First-principles data

rhombohedral InGeTe<sub>2</sub> in R-3m by DFT-HSE06 => volume 28.1 Å³ per atom
tetragonal Ga<sub>2</sub>SrBaGe<sub>2</sub> in P4mm by DFT-r2SCAN => volume 27.5 Å³ per atom
monoclinic Ga<sub>2</sub>Se<sub>2</sub>S in Cm, (100) in-plane biaxial strain of -3% by HSE06+D3(BJ) => volume 20.4 Å³ per atom
hexagonal Cu<sub>2</sub>Mg<sub>3</sub>Sr in P6/mmm by DFT-r2SCAN => volume 22.1 Å³ per atom